DFT results

Q: What does r2SCAN meta-GGA give for Sc2Nb2BiAs (Cmcm)?
A: The density of states within about 0.4 eV of the Fermi energy is 0.662 states/eV per atom and the mixing enthalpy with respect to I4/mmm ScNbBi and I4/mmm ScNbAs is 57.52 meV per atom.

Task: estimate the DFT (PBEsol) result for iodine incorporated on the tellurium sublattice in Sc6OsTe2 (No. 189) (1-in-6 replacement).
Answer: density of states within about 0.4 eV of the Fermi energy 0.925 states/eV per atom

Task: estimate the HSE06 hybrid DFT result for arsenic incorporated on the sulfur sublattice in a sheet of ordered HfS0.5Se1.5 (doped with 25% arsenic).
Answer: theoretical max. energy gap near EF 1.090 eV and theoretical HOMO-LUMO gap 0.000 eV

Task: estimate the r2SCAN meta-GGA result for titanium incorporated on the antimony sublattice in LiTl2SbCl6 (No. 12) (1-in-4 replacement).
Answer: theoretical HOMO-LUMO gap 0.900 eV

Q: What does SevenNet-l3i5+D3(BJ) (machine-learned potential) give for RbNaPtC6N6 (No. 149)?
A: The S-wave velocity of the polycrystalline material is 1.536 km s⁻¹ and the Debye characteristic temperature from elastic data is 189.6 K.

Task: estimate the DFT (PBEsol) result for a V7Ge(100) slab (No. 139) (slab thickness = 4.2 Å).
Answer: density of states within about 0.2 eV of the Fermi energy 1.127 states/eV per atom

Q: What does DFT (PBEsol) give for a TiTa2Mo3(110) slab (No. 123) (slab thickness = 4.5 Å)?
A: The surface energy γ is 2.80 J/m^2.

Q: What does r2SCAN+SOC give for an YPd2Sn(10-10) slab (No. 194) (slab thickness = 7.8 Å)?
A: The vacuum work function is 3.62 eV.

Q: What does HISS give for a neutral vacancy on the oxygen sublattice (site 1 of 4) in O2I (No. 14) (24-atom supercell)?
A: The theoretical max. energy gap near EF is 3.016 eV and the theoretical HOMO-LUMO gap is 3.016 eV.

Task: estimate the r2SCAN meta-GGA result for the (11-20) surface of In3GaAsSb3 (R3m) (8.9 Å film).
Answer: avg. NN distance rNN 2.688 Å, film thickness measured between the outermost atomic centers 7.668 Å and minimum nearest-neighbour distance 2.621 Å

Q: What does DFT-LDA give for boron incorporated on the germanium sublattice in Cu2GeS3 (No. 44) (1-in-5 replacement)?
A: The density of states within about 0.4 eV of the Fermi energy is 0.222 states/eV per atom.

Task: estimate the HSE06 hybrid DFT result for Ca4Cd3Ag (No. 229).
Answer: theoretical bandgap energy 0.00 eV